First-principles data

Within HSE06, an O vacancy adjacent to an O vacancy in α-Al2O3 (#167) (minimum-energy configuration at every charge state) (remark: not checked against measurements) is found to have a formation energy relative to the unstrained crystal at -1.5% hydrostatic volume strain, defect charge 0 of -56 meV, a formation energy relative to the unstrained crystal at +1.5% hydrostatic volume strain, defect charge 0 of 42 meV, a formation enthalpy change of the defect in charge state 0 with -2% equibiaxial strain in the (001) plane of -178 meV, a formation enthalpy change of the defect in charge state 0 with +2% equibiaxial strain in the (001) plane of 85 meV, a change in defect formation energy at -1% strain under uniaxial stress along [100] for charge state 0, most favorable orientation of -49 meV and a change in defect formation energy at +1% strain under uniaxial stress along [100] for charge state 0, most favorable orientation of -9 meV.
Within HSE06, vanadium (V, which isn't a vacancy) on C's site in C (Fd-3m) (in its lowest form at each charge) is found to have a formation enthalpy change ΔHf of the defect (q = -1, EF = E_VBM) at -1.5% hydrostatic volumetric strain of 502 meV, a formation enthalpy change ΔHf of the defect (q = -1, EF = E_VBM) at +1.5% hydrostatic volumetric strain of -493 meV, a formation energy relative to the unstrained crystal at -2% biaxial strain in the (001) plane, most stable orientation, defect charge -1, Fermi energy at the valence band edge of 1013 meV, a formation energy relative to the unstrained crystal at +2% biaxial strain in the (001) plane, most stable orientation, defect charge -1, Fermi energy at the valence band edge of -1426 meV, an E_form(ε = -1%) − E_form(ε = 0), uniaxial σ ∥ [110], q = -1, EF = EV, lowest-energy orientation of 231 meV and an E_form(ε = +1%) − E_form(ε = 0), uniaxial σ ∥ [110], q = -1, EF = EV, lowest-energy orientation of -357 meV.
Within HSE06, F on O's site next to interstitial H in HfO2 (Pca21) (in its lowest form at each charge) (remark: not checked against measurements) is found to have a formation enthalpy change ΔHf of the defect (q = -2, EF = E_VBM) at -1.5% hydrostatic volumetric strain of 144 meV, a formation enthalpy change ΔHf of the defect (q = -2, EF = E_VBM) at +1.5% hydrostatic volumetric strain of -140 meV, an E_form(ε_biax = -2%) − E_form(ε_biax = 0), (001) plane, q = -2, EF = EV of -3 meV, an E_form(ε_biax = +2%) − E_form(ε_biax = 0), (001) plane, q = -2, EF = EV of -113 meV, a change in defect formation energy at -1% strain under uniaxial stress along [100], charge state -2, Fermi level at the VBM of -41 meV and a change in defect formation energy at +1% strain under uniaxial stress along [100], charge state -2, Fermi level at the VBM of 25 meV.
B at the Be position in bromellite (BeO) (minimum-energy configuration at every charge state) was studied in HSE06 (remark: not checked against measurements), where its formation enthalpy change ΔHf of the defect (q = +1, EF = E_VBM) at -1.5% hydrostatic volumetric strain equals -50 meV, its formation enthalpy change ΔHf of the defect (q = +1, EF = E_VBM) at +1.5% hydrostatic volumetric strain equals 48 meV, its E_form(ε_biax = -2%) − E_form(ε_biax = 0), (001) plane, q = +1, EF = EV equals -101 meV, its E_form(ε_biax = +2%) − E_form(ε_biax = 0), (001) plane, q = +1, EF = EV equals 197 meV, its E_form(ε = -1%) − E_form(ε = 0), uniaxial σ ∥ [100], q = +1, EF = EV, lowest-energy orientation equals -24 meV and its E_form(ε = +1%) − E_form(ε = 0), uniaxial σ ∥ [100], q = +1, EF = EV, lowest-energy orientation equals 40 meV.
Within HSE06, interstitial Au in diamond cubic Si (minimum-energy configuration at every charge state) is found to have a formation enthalpy change ΔHf of the defect (q = +1, EF = E_VBM) at -1.5% hydrostatic volumetric strain of 172 meV, a formation enthalpy change ΔHf of the defect (q = +1, EF = E_VBM) at +1.5% hydrostatic volumetric strain of -165 meV, a formation energy relative to the unstrained crystal at -2% biaxial strain in the (001) plane, most stable orientation, defect charge +1, Fermi energy at the valence band edge of 388 meV, a formation energy relative to the unstrained crystal at +2% biaxial strain in the (001) plane, most stable orientation, defect charge +1, Fermi energy at the valence band edge of -104 meV, an E_form(ε = -1%) − E_form(ε = 0), uniaxial σ ∥ [110], q = +1, EF = EV, lowest-energy orientation of 126 meV and an E_form(ε = +1%) − E_form(ε = 0), uniaxial σ ∥ [110], q = +1, EF = EV, lowest-energy orientation of -38 meV.
Tc on Ga's site in β-Ga2O3 (C2/m) (in its lowest form at each charge) was studied in HSE06 (remark: the supercell may bias an open shell's anisotropy; not checked against measurements), where its formation enthalpy change ΔHf of the defect (q = +2, EF = E_VBM) at -1.5% hydrostatic volumetric strain equals 58 meV, its formation enthalpy change ΔHf of the defect (q = +2, EF = E_VBM) at +1.5% hydrostatic volumetric strain equals -58 meV, its E_form(ε_biax = -2%) − E_form(ε_biax = 0), (001) plane, q = +2, EF = EV equals 62 meV, its E_form(ε_biax = +2%) − E_form(ε_biax = 0), (001) plane, q = +2, EF = EV equals 103 meV, its change in defect formation energy at -1% strain under uniaxial stress along [100], charge state +2, Fermi level at the VBM equals -17 meV and its change in defect formation energy at +1% strain under uniaxial stress along [100], charge state +2, Fermi level at the VBM equals 19 meV.
Within HSE06, Ga on Si's site in α-quartz SiO2 (P3221) (in its lowest form at each charge) (remark: the supercell may bias an open shell's anisotropy; not checked against measurements) is found to have a formation enthalpy change ΔHf of the defect (q = +1, EF = E_VBM) at -1.5% hydrostatic volumetric strain of 24 meV, a formation enthalpy change ΔHf of the defect (q = +1, EF = E_VBM) at +1.5% hydrostatic volumetric strain of -20 meV, an E_form(ε_biax = -2%) − E_form(ε_biax = 0), (001) plane, q = +1, EF = EV of 73 meV, an E_form(ε_biax = +2%) − E_form(ε_biax = 0), (001) plane, q = +1, EF = EV of -86 meV, an E_form(ε = -1%) − E_form(ε = 0), uniaxial σ ∥ [100], q = +1, EF = EV, lowest-energy orientation of 6 meV and an E_form(ε = +1%) − E_form(ε = 0), uniaxial σ ∥ [100], q = +1, EF = EV, lowest-energy orientation of -23 meV.
As at the In position in ZB InP (minimum-energy configuration at every charge state) was studied in HSE06, where its formation enthalpy change ΔHf of the defect (q = +2, EF = E_VBM) at -1.5% hydrostatic volumetric strain equals -33 meV, its formation enthalpy change ΔHf of the defect (q = +2, EF = E_VBM) at +1.5% hydrostatic volumetric strain equals 30 meV, its E_form(ε_biax = -2%) − E_form(ε_biax = 0), (001) plane, q = +2, EF = EV equals 103 meV, its E_form(ε_biax = +2%) − E_form(ε_biax = 0), (001) plane, q = +2, EF = EV equals 286 meV, its change in defect formation energy at -1% strain under uniaxial stress along [110], charge state +2, Fermi level at the VBM equals 92 meV and its change in defect formation energy at +1% strain under uniaxial stress along [110], charge state +2, Fermi level at the VBM equals 73 meV.
Within HSE06, Cr at the Zr position in monoclinic ZrO2 (minimum-energy configuration at every charge state) (remark: the supercell may bias an open shell's anisotropy; not checked against measurements) is found to have a formation enthalpy change ΔHf of the defect (q = -1, EF = E_VBM) at -1.5% hydrostatic volumetric strain of -48 meV, a formation enthalpy change ΔHf of the defect (q = -1, EF = E_VBM) at +1.5% hydrostatic volumetric strain of 69 meV, an E_form(ε_biax = -2%) − E_form(ε_biax = 0), (001) plane, q = -1, EF = EV of -112 meV, an E_form(ε_biax = +2%) − E_form(ε_biax = 0), (001) plane, q = -1, EF = EV of 139 meV, a change in defect formation energy at -1% strain under uniaxial stress along [100], charge state -1, Fermi level at the VBM of 21 meV and a change in defect formation energy at +1% strain under uniaxial stress along [100], charge state -1, Fermi level at the VBM of -16 meV.
Interstitial N adjacent to interstitial O in 4H-SiC (#186) (minimum-energy configuration at every charge state) was studied in HSE06 (remark: not checked against measurements), where its formation enthalpy change ΔHf of the defect (q = -1, EF = E_VBM) at -1.5% hydrostatic volumetric strain equals 371 meV, its formation enthalpy change ΔHf of the defect (q = -1, EF = E_VBM) at +1.5% hydrostatic volumetric strain equals -360 meV, its E_form(ε_biax = -2%) − E_form(ε_biax = 0), (001) plane, q = -1, EF = EV equals 769 meV, its E_form(ε_biax = +2%) − E_form(ε_biax = 0), (001) plane, q = -1, EF = EV equals -904 meV, its E_form(ε = -1%) − E_form(ε = 0), uniaxial σ ∥ [100], q = -1, EF = EV, lowest-energy orientation equals 22 meV and its E_form(ε = +1%) − E_form(ε = 0), uniaxial σ ∥ [100], q = -1, EF = EV, lowest-energy orientation equals -236 meV.
Within HSE06, a Ga vacancy adjacent to interstitial F in hexagonal GaN (minimum-energy configuration at every charge state) (remark: not checked against measurements) is found to have a formation enthalpy change ΔHf of the defect (q = -2, EF = E_VBM) at -1.5% hydrostatic volumetric strain of 158 meV, a formation enthalpy change ΔHf of the defect (q = -2, EF = E_VBM) at +1.5% hydrostatic volumetric strain of -164 meV, an E_form(ε_biax = -2%) − E_form(ε_biax = 0), (001) plane, q = -2, EF = EV of 217 meV, an E_form(ε_biax = +2%) − E_form(ε_biax = 0), (001) plane, q = -2, EF = EV of -614 meV, an E_form(ε = -1%) − E_form(ε = 0), uniaxial σ ∥ [100], q = -2, EF = EV, lowest-energy orientation of -57 meV and an E_form(ε = +1%) − E_form(ε = 0), uniaxial σ ∥ [100], q = -2, EF = EV, lowest-energy orientation of -135 meV.
Within HSE06, an In vacancy in bixbyite In2O3 (#206) (minimum-energy configuration at every charge state) (remark: not checked against measurements) is found to have a formation enthalpy change ΔHf of the defect (q = -3, EF = E_VBM) at -1.5% hydrostatic volumetric strain of 154 meV, a formation enthalpy change ΔHf of the defect (q = -3, EF = E_VBM) at +1.5% hydrostatic volumetric strain of -169 meV, a formation energy relative to the unstrained crystal at -2% biaxial strain in the (001) plane, most stable orientation, defect charge -3, Fermi energy at the valence band edge of 40 meV, a formation energy relative to the unstrained crystal at +2% biaxial strain in the (001) plane, most stable orientation, defect charge -3, Fermi energy at the valence band edge of -381 meV, an E_form(ε = -1%) − E_form(ε = 0), uniaxial σ ∥ [110], q = -3, EF = EV, lowest-energy orientation of -13 meV and an E_form(ε = +1%) − E_form(ε = 0), uniaxial σ ∥ [110], q = -3, EF = EV, lowest-energy orientation of -80 meV.
Within HSE06, B at the Al position adjacent to Ge at the Al position in wurtzite AlN (minimum-energy configuration at every charge state) (remark: not checked against measurements) is found to have a formation enthalpy change ΔHf of the defect (q = +1, EF = E_VBM) at -1.5% hydrostatic volumetric strain of -195 meV, a formation enthalpy change ΔHf of the defect (q = +1, EF = E_VBM) at +1.5% hydrostatic volumetric strain of 190 meV, an E_form(ε_biax = -2%) − E_form(ε_biax = 0), (001) plane, q = +1, EF = EV of -595 meV, an E_form(ε_biax = +2%) − E_form(ε_biax = 0), (001) plane, q = +1, EF = EV of 571 meV, an E_form(ε = -1%) − E_form(ε = 0), uniaxial σ ∥ [100], q = +1, EF = EV, lowest-energy orientation of -116 meV and an E_form(ε = +1%) − E_form(ε = 0), uniaxial σ ∥ [100], q = +1, EF = EV, lowest-energy orientation of 101 meV.
N on O's site in hexagonal La2O3 (P-3m1) (in its lowest form at each charge) was studied in HSE06 (remark: not checked against measurements), where its formation enthalpy change ΔHf of the defect (q = -1, EF = E_VBM) at -1.5% hydrostatic volumetric strain equals 32 meV, its formation enthalpy change ΔHf of the defect (q = -1, EF = E_VBM) at +1.5% hydrostatic volumetric strain equals -37 meV, its E_form(ε_biax = -2%) − E_form(ε_biax = 0), (001) plane, q = -1, EF = EV equals 90 meV, its E_form(ε_biax = +2%) − E_form(ε_biax = 0), (001) plane, q = -1, EF = EV equals -212 meV, its change in defect formation energy at -1% strain under uniaxial stress along [100], charge state -1, Fermi level at the VBM equals -23 meV and its change in defect formation energy at +1% strain under uniaxial stress along [100], charge state -1, Fermi level at the VBM equals -27 meV.
Within HSE06, a Mg vacancy adjacent to interstitial H in MgO (#225) (minimum-energy configuration at every charge state) (remark: not checked against measurements) is found to have a formation enthalpy change ΔHf of the defect (q = -1, EF = E_VBM) at -1.5% hydrostatic volumetric strain of 39 meV, a formation enthalpy change ΔHf of the defect (q = -1, EF = E_VBM) at +1.5% hydrostatic volumetric strain of -44 meV, a formation energy relative to the unstrained crystal at -2% biaxial strain in the (001) plane, most stable orientation, defect charge -1, Fermi energy at the valence band edge of -52 meV, a formation energy relative to the unstrained crystal at +2% biaxial strain in the (001) plane, most stable orientation, defect charge -1, Fermi energy at the valence band edge of -204 meV, an E_form(ε = -1%) − E_form(ε = 0), uniaxial σ ∥ [110], q = -1, EF = EV, lowest-energy orientation of -29 meV and an E_form(ε = +1%) − E_form(ε = 0), uniaxial σ ∥ [110], q = -1, EF = EV, lowest-energy orientation of -85 meV.
Within HSE06, C at the As position adjacent to interstitial H in zinc blende GaAs (#216) (minimum-energy configuration at every charge state) is found to have a formation energy relative to the unstrained crystal at -1.5% hydrostatic volume strain, defect charge 0 of -80 meV, a formation energy relative to the unstrained crystal at +1.5% hydrostatic volume strain, defect charge 0 of 74 meV, a ΔEf at -2% biaxial strain in the (001) plane, lowest-energy defect orientation, q = 0 of -137 meV, a ΔEf at +2% biaxial strain in the (001) plane, lowest-energy defect orientation, q = 0 of 102 meV, a change in defect formation energy at -1% strain under uniaxial stress along [110] for charge state 0, most favorable orientation of -57 meV and a change in defect formation energy at +1% strain under uniaxial stress along [110] for charge state 0, most favorable orientation of -3 meV.
Within HSE06, Mn at the Ga position in zinc blende GaP (#216) (minimum-energy configuration at every charge state) (remark: not checked against measurements) is found to have a formation enthalpy change ΔHf of the defect (q = -1, EF = E_VBM) at -1.5% hydrostatic volumetric strain of 34 meV, a formation enthalpy change ΔHf of the defect (q = -1, EF = E_VBM) at +1.5% hydrostatic volumetric strain of -35 meV, a formation energy relative to the unstrained crystal at -2% biaxial strain in the (001) plane, most stable orientation, defect charge -1, Fermi energy at the valence band edge of -40 meV, a formation energy relative to the unstrained crystal at +2% biaxial strain in the (001) plane, most stable orientation, defect charge -1, Fermi energy at the valence band edge of -200 meV, an E_form(ε = -1%) − E_form(ε = 0), uniaxial σ ∥ [110], q = -1, EF = EV, lowest-energy orientation of -49 meV and an E_form(ε = +1%) − E_form(ε = 0), uniaxial σ ∥ [110], q = -1, EF = EV, lowest-energy orientation of -48 meV.
Within PBEsol, Mo on a lattice site in face-centered cubic Ag (remark: this method missed its lab check) is found to have a ΔE^f (hydrostatic, ΔV/V0 = -1.5%) of 3 meV, a ΔE^f (hydrostatic, ΔV/V0 = +1.5%) of -2 meV, a formation energy shift under -2% in-plane biaxial strain on (111) of 20 meV, a formation energy shift under +2% in-plane biaxial strain on (111) of 23 meV, a strain-induced shift in formation energy, uniaxial stress along [100], ε = -1% of 0 meV and a strain-induced shift in formation energy, uniaxial stress along [100], ε = +1% of -1 meV.
Ir at the Ti position in rock salt TiN was studied in PBEsol (remark: not checked against measurements), where its ΔE^f (hydrostatic, ΔV/V0 = -1.5%) equals 59 meV, its ΔE^f (hydrostatic, ΔV/V0 = +1.5%) equals -56 meV, its formation energy shift under -2% in-plane biaxial strain on (001) equals 126 meV, its formation energy shift under +2% in-plane biaxial strain on (001) equals -119 meV, its strain-induced shift in formation energy, uniaxial stress along [100], ε = -1% equals 26 meV and its strain-induced shift in formation energy, uniaxial stress along [100], ε = +1% equals -26 meV.
Within HSE06, Mo at the Zn position in wurtzite ZnO (#186) (minimum-energy configuration at every charge state) (remark: not checked against measurements) is found to have a formation enthalpy change ΔHf of the defect (q = +2, EF = E_VBM) at -1.5% hydrostatic volumetric strain of 157 meV, a formation enthalpy change ΔHf of the defect (q = +2, EF = E_VBM) at +1.5% hydrostatic volumetric strain of -158 meV, an E_form(ε_biax = -2%) − E_form(ε_biax = 0), (001) plane, q = +2, EF = EV of 375 meV, an E_form(ε_biax = +2%) − E_form(ε_biax = 0), (001) plane, q = +2, EF = EV of -380 meV, an E_form(ε = -1%) − E_form(ε = 0), uniaxial σ ∥ [100], q = +2, EF = EV, lowest-energy orientation of 87 meV and an E_form(ε = +1%) − E_form(ε = 0), uniaxial σ ∥ [100], q = +2, EF = EV, lowest-energy orientation of -22 meV.
Within HSE06, Mn on Ga's site in InGaZnO4 (P2/m) (with its cations ordered, in its lowest form at each charge) (remark: the supercell may bias an open shell's anisotropy; not checked against measurements) is found to have a formation enthalpy change ΔHf of the defect (q = +1, EF = E_VBM) at -1.5% hydrostatic volumetric strain of 7 meV, a formation enthalpy change ΔHf of the defect (q = +1, EF = E_VBM) at +1.5% hydrostatic volumetric strain of -7 meV, an E_form(ε_biax = -2%) − E_form(ε_biax = 0), (001) plane, q = +1, EF = EV of -63 meV, an E_form(ε_biax = +2%) − E_form(ε_biax = 0), (001) plane, q = +1, EF = EV of 45 meV, a change in defect formation energy at -1% strain under uniaxial stress along [100], charge state +1, Fermi level at the VBM of -30 meV and a change in defect formation energy at +1% strain under uniaxial stress along [100], charge state +1, Fermi level at the VBM of 26 meV.
Zr at the Al position in B2 NiAl (#221) was studied in PBEsol (remark: not checked against measurements), where its ΔE^f (hydrostatic, ΔV/V0 = -1.5%) equals 162 meV, its ΔE^f (hydrostatic, ΔV/V0 = +1.5%) equals -155 meV, its formation energy shift under -2% in-plane biaxial strain on (001) equals 170 meV, its formation energy shift under +2% in-plane biaxial strain on (001) equals -117 meV, its strain-induced shift in formation energy, uniaxial stress along [100], ε = -1% equals 25 meV and its strain-induced shift in formation energy, uniaxial stress along [100], ε = +1% equals -20 meV.
O on N's site next to interstitial H in BN (F-43m) (in its lowest form at each charge) was studied in HSE06 (remark: the pair may not be bound; not checked against measurements), where its formation enthalpy change ΔHf of the defect (q = +2, EF = E_VBM) at -1.5% hydrostatic volumetric strain equals 192 meV, its formation enthalpy change ΔHf of the defect (q = +2, EF = E_VBM) at +1.5% hydrostatic volumetric strain equals -193 meV, its formation energy relative to the unstrained crystal at -2% biaxial strain in the (001) plane, most stable orientation, defect charge +2, Fermi energy at the valence band edge equals 534 meV, its formation energy relative to the unstrained crystal at +2% biaxial strain in the (001) plane, most stable orientation, defect charge +2, Fermi energy at the valence band edge equals -85 meV, its E_form(ε = -1%) − E_form(ε = 0), uniaxial σ ∥ [110], q = +2, EF = EV, lowest-energy orientation equals 142 meV and its E_form(ε = +1%) − E_form(ε = 0), uniaxial σ ∥ [110], q = +2, EF = EV, lowest-energy orientation equals -92 meV.
Within HSE06, W at the Hf position adjacent to interstitial O in ordered Hf0.5Zr0.5O2 (#7) (ordered alloy, lowest-energy configuration for each charge state) (remark: the supercell may bias an open shell's anisotropy; not checked against measurements) is found to have a formation enthalpy change ΔHf of the defect (q = -1, EF = E_VBM) at -1.5% hydrostatic volumetric strain of 96 meV, a formation enthalpy change ΔHf of the defect (q = -1, EF = E_VBM) at +1.5% hydrostatic volumetric strain of -89 meV, an E_form(ε_biax = -2%) − E_form(ε_biax = 0), (001) plane, q = -1, EF = EV of 18 meV, an E_form(ε_biax = +2%) − E_form(ε_biax = 0), (001) plane, q = -1, EF = EV of -121 meV, a change in defect formation energy at -1% strain under uniaxial stress along [100], charge state -1, Fermi level at the VBM of 19 meV and a change in defect formation energy at +1% strain under uniaxial stress along [100], charge state -1, Fermi level at the VBM of -30 meV.
Zn on Hf's site in HfSiO4 (I41/amd) (in its lowest form at each charge) was studied in HSE06 (remark: not checked against measurements), where its formation enthalpy change ΔHf of the defect (q = -2, EF = E_VBM) at -1.5% hydrostatic volumetric strain equals 50 meV, its formation enthalpy change ΔHf of the defect (q = -2, EF = E_VBM) at +1.5% hydrostatic volumetric strain equals -70 meV, its E_form(ε_biax = -2%) − E_form(ε_biax = 0), (001) plane, q = -2, EF = EV equals -94 meV, its E_form(ε_biax = +2%) − E_form(ε_biax = 0), (001) plane, q = -2, EF = EV equals -62 meV, its E_form(ε = -1%) − E_form(ε = 0), uniaxial σ ∥ [100], q = -2, EF = EV, lowest-energy orientation equals -17 meV and its E_form(ε = +1%) − E_form(ε = 0), uniaxial σ ∥ [100], q = -2, EF = EV, lowest-energy orientation equals -6 meV.
Within HSE06, Se at the N position in β-Si3N4 (minimum-energy configuration at every charge state) (remark: a doubtful state; not checked against measurements) is found to have a formation enthalpy change ΔHf of the defect (q = -1, EF = E_VBM) at -1.5% hydrostatic volumetric strain of 305 meV, a formation enthalpy change ΔHf of the defect (q = -1, EF = E_VBM) at +1.5% hydrostatic volumetric strain of -310 meV, an E_form(ε_biax = +2%) − E_form(ε_biax = 0), (001) plane, q = -1, EF = EV of -965 meV, an E_form(ε = -1%) − E_form(ε = 0), uniaxial σ ∥ [100], q = -1, EF = EV, lowest-energy orientation of 74 meV and an E_form(ε = +1%) − E_form(ε = 0), uniaxial σ ∥ [100], q = -1, EF = EV, lowest-energy orientation of -198 meV.
Within PBEsol, Ge on Al's site in θ-CuAl2 (I4/mcm) (remark: not checked against measurements) is found to have a ΔE^f (hydrostatic, ΔV/V0 = -1.5%) of 10 meV, a ΔE^f (hydrostatic, ΔV/V0 = +1.5%) of -9 meV, a formation energy shift under -2% in-plane biaxial strain on (001) of -12 meV, a formation energy shift under +2% in-plane biaxial strain on (001) of 35 meV, a strain-induced shift in formation energy, uniaxial stress along [100], ε = -1% of -4 meV and a strain-induced shift in formation energy, uniaxial stress along [100], ε = +1% of 7 meV.
In at the Si position in B20 CoSi was studied in PBEsol (remark: not checked against measurements), where its ΔE^f (hydrostatic, ΔV/V0 = -1.5%) equals 222 meV, its ΔE^f (hydrostatic, ΔV/V0 = +1.5%) equals -215 meV, its formation energy shift under -2% in-plane biaxial strain on (001) equals 378 meV, its formation energy shift under +2% in-plane biaxial strain on (001) equals -333 meV, its strain-induced shift in formation energy, uniaxial stress along [100], ε = -1% equals 66 meV and its strain-induced shift in formation energy, uniaxial stress along [100], ε = +1% equals -62 meV.